Task: estimate the r2SCAN+rVV10 result for the band of the O-H stretch of weakly hydrogen-bonded OH bonded to Si (one mode per cell) at the reacting site before the step O-Ru(C5H5)(CO)2* + H2O → O-Ru(OH)(CO)2* + CpH (earlier: RuCpEt(CO)2 binds at O-H and loses Et as C2H6) on OH-terminated α-cristobalite SiO2(101) with 4.9 single Si-OH groups per nm² (1.6 nm² surface cell) (remark: such values missed their lab check in r2SCAN+rVV10; rough for a hydrogen-bonded group).
Answer: band position with Morse anharmonic correction 3636 cm^-1

Task: estimate the r2SCAN+rVV10 result for the band of the O-H stretch of hydrogen-bonded OH bonded to Ga (one mode per cell) at the reacting site after the step O-SnMe3* + H2O → O-SnMe2(OH)* + CH4 (earlier: SnMe4 binds at O-H and loses Me as CH4) on a-InGaZnO4 surface at a coverage of 6.9 OH/nm² (1.2 nm² surface cell) (remark: such values missed their lab check in r2SCAN+rVV10; one small patch, and a learned potential made the glass; the product may have lower forms; rough for a hydrogen-bonded group).
Answer: band position with Morse anharmonic correction 3258 cm^-1

Q: What does r2SCAN+rVV10 give for the band of the O-H stretch of weakly hydrogen-bonded OH bonded to two Al and Hf (2 modes per cell) at the reacting site before the step O-H* + (O)2HfCl2* → (O)3HfCl* + HCl (earlier: HfCl4 binds at O-H and loses Cl as HCl, then the grafted group loses Cl as HCl to another O-H) on (0001)-oriented α-Al2O3 with a hydroxylated surface (15.3 bridging OH sites/nm²) (1.4 nm² surface cell) (remark: such values missed their lab check in r2SCAN+rVV10; rough for a hydrogen-bonded group)?
A: The band position with Morse anharmonic correction is 3478 cm^-1.

Q: What does r2SCAN+rVV10 give for the band of the antisymmetric N-H stretch of hydrogen-bonded NH2 bonded to Si (4 modes per cell) at the reacting site before the step N-H* + Hf(NMe2)4 → N-Hf(NMe2)3* + HNMe2 on β-phase Si3N4 (10-10) surface with areal densities of 4.5 NH2/nm² and 4.5 NH/nm² (1.3 nm² surface cell) (remark: such values missed their lab check in r2SCAN+rVV10; rough for a hydrogen-bonded group)?
A: The band position with Morse anharmonic correction is 3371 cm^-1.